{"formula": "Ti3NiSi4", "sg": "Pm", "case": "+0.5% uniaxial strain along [010]", "xc": "DFT-r2SCAN", "calculated electronic band gap [eV]": 0.00}
{"formula": "rock-salt LaSe", "sg": "Fm-3m", "xc": "DFT-PBEsol", "N(E) within ~0.2 eV of E_F [states/eV per atom]": 0.642, "average Fermi velocity [10⁵ m/s]": 6.416}
{"formula": "Nb4ZrC2N3", "sg": "R3m", "case": "ε_biax = +1.6% in the (0001) plane, all other strains zero", "xc": "DFT-PBEsol", "mean nearest-neighbour (NN) spacing [Å]": 2.224, "d_min(Nb–first shell) [Å]": 2.197, "longest Nb–X distance (X = first-shell neighbor) [Å]": 2.287}
{"formula": "rock-salt PbSe", "xc": "PET-OMat-S (machine-learned potential)", "remark": "without LO-TO splitting", "highest optical phonon frequency at Γ [cm^-1]": 25, "experimental value": "zone-centre TO phonon = 44 cm⁻¹ (NaCl type, 77 K)"}